{"formula": "nickel monoaluminide", "sg": "Pm-3m, no. 221", "case": "step along [001] on the (110) surface, no reconstruction, monolayer-high", "xc": "LDA on rescaled PBEsol geometries", "remark": "not checked against measurements; fitted to a few narrow terraces", "step interaction parameter A (E_int/L = A/w² for step length L and terrace width w) [meV Å]": 716}
{"formula": "molybdenum", "sg": "Im-3m, no. 229", "case": "step along [-111] on the (211) surface, no reconstruction, monolayer-high", "xc": "LDA on rescaled PBEsol geometries", "remark": "not checked against measurements; not resolved from the numerical error", "step interaction parameter A (E_int/L = A/w² for step length L and terrace width w) [meV Å]": -266}
{"formula": "RuAl", "sg": "Pm-3m", "case": "step along [011] on the Al-ended (100) surface, unreconstructed, one layer high", "xc": "RPBE on rescaled PBEsol geometries", "remark": "not checked against measurements; not resolved from the numerical error", "step interaction parameter A (E_int/L = A/w² for step length L and terrace width w) [meV Å]": 224}